Simulation summary

harmonic transition-state theory on rev-vdW-DF2 run on surface reaction CH3CH(CH3)OH(ads) → CH3CH(CH2)OH(ads) + H(ads) on Cp-covered Ru(0001) (1.9 Cp nm⁻²), 1.59 nm² cell (remark: this method missed its lab check on clean surfaces' barriers; any barrier to entering the layer is left out; may be too fast, as any rise to the separated fragments isn't counted) finished: log10 of the reactive sticking coefficient at 300 °C, neglecting site blocking by the layer = -3.7
harmonic transition-state theory on r2SCAN+rVV10//rev-vdW-DF2 run on loss of one F atom from adsorbed MoF6 to the Mo(321) surface, leaving MoF5* and F*, at a CO precoverage of 7.2 per nm², 1.11 nm² cell (remark: the same calculation in rev-vdW-DF2 missed its lab check on clean surfaces' barriers; the layer rearranges into a higher form than its reference, and a lower one may exist; may be too fast, as any rise to the separated fragments isn't counted) finished: log10 of the reactive sticking coefficient at 300 °C, neglecting site blocking by the layer = 0.0
harmonic transition-state theory on rev-vdW-DF2 run on the reaction IrCl(CO)3* → Ir(CO)3* + Cl* on Ir(111) precovered with 5.8 CH3 per nm², 1.03 nm² cell (remark: this method missed its lab check on clean surfaces' barriers; no saddle, as the path falls straight to the products; may be too fast, as any rise to the separated fragments isn't counted) finished: log10 of the reactive sticking coefficient at 300 °C, neglecting site blocking by the layer = 0.0
harmonic transition-state theory on r2SCAN+rVV10//rev-vdW-DF2 run on the reaction chd* → cyclo[CH2CHCHCHCHCH]* + H* on Rh(111) precovered with 1.9 (EtCp) per nm², 1.57 nm² cell, chd: 1,3-cyclohexadiene (remark: the same calculation in rev-vdW-DF2 missed its lab check on clean surfaces' barriers; any barrier to entering the layer is left out; the slab's lower magnetic state isn't used; may be too fast, as any rise to the separated fragments isn't counted) finished: log10 of the reactive sticking coefficient at 300 °C, neglecting site blocking by the layer = 0.0